[optB88-vdW] Mo4Ni3 (Cmmm), Ti substituting for Mo (15-fold site), 1 in 16: DOS within ~0.4 eV of EF = 1.136 states/eV per atom
[SevenNet-l3i5 (machine-learned potential)] Sc8Pd4AgHgIn2 (P2/m): bulk modulus = 83 GPa
[PET-OMat-S (machine-learned potential)] CdHgSSe (P3m1): elastic tensor component C44 = 13.63 GPa, Poisson's ratio (Hill) = 0.350, longitudinal acoustic velocity (polycrystalline average) = 3.292 km/s, isotropic aggregate VS = 1.582 km/s, Debye temperature ΘD from the average sound velocity = 173.5 K
[r²SCAN] (010) BaRuCoO5 surface (C2/c), 9.3 Å thick film (remark: doubtful): average nearest-neighbour interatomic distance = 1.896 angstrom, film thickness (nucleus to nucleus) = 8.151 angstrom, smallest interatomic separation = 1.721 angstrom
[BEEF-vdW] Mg2CrCo3S8 (R-3m), Co-site Zn, substitution level 1/6 (remark: not the ground state; doubtful: it includes the strain energy of another functional's geometry): substitutional energy = 0.42 eV
[HSE] Pt3Ni, (100) thin film, roughly 8 Å in thickness, outermost Ni sites occupied by W: theoretical band gap = 0.00 eV
[r²SCAN] SnHgS2 (P-1): DOS within ~0.2 eV of EF = 0.324 states/eV per atom
[LDA] HgWO4 (C2/c), Ga substituting for Hg, 1 in 4 (remark: doubtful: it includes the strain energy of another functional's geometry): substitutional energy = -1.26 eV
[r2SCAN+rVV10] Pb5SnSe6 (Amm2): theoretical band gap = 0.99 eV
[GGA-PBEsol] YScPt2 (Fm-3m), Hf substituting for Sc, 1 in 8: substitutional energy = 0.51 eV
[PET-OMat-S (machine-learned potential)] SnGe3Si2N8 (C2/m), neutral missing Ge atom (4-fold site), 28-atom supercell, elemental reference states: defect formation enthalpy ΔHf = 7.18 eV
[HSE] CuInCl4 (I-4), In-site Al, doped with 12.5% aluminum: theoretical maximum bandgap in the neighbourhood of the Fermi energy = 3.023 eV, theoretical gap between the highest occupied and lowest unoccupied levels = 3.023 eV